Computed values

Within r2SCAN, tantalum substituting for hafnium in C14 HfAl$_2$ (1 out of 12) is found to have a density of electronic states g(E) within roughly 0.4 eV on either side of the Fermi level of 0.310 states/eV per atom.

Within r2SCAN+rVV10, Zr substituting for V (5-fold site) in BiVC2 (P3m1) (12.5% Zr) is found to have a density of electronic states g(E) within roughly 0.4 eV on either side of the Fermi level of 0.428 states/eV per atom.

Palladium substituting for gold (next to 4 Au and 8 Pt) in Pt-Au compound Pt$_5$Au$_3$ (I4/mmm) (1 out of 12) was studied in RPBE, where its density of electronic states g(E) within roughly 0.4 eV on either side of the Fermi level equals 0.962 states/eV per atom.

GaAs (P-3m1) was studied in rev-vdW-DF2, where its density of electronic states g(E) within roughly 0.4 eV on either side of the Fermi level equals 0.483 states/eV per atom.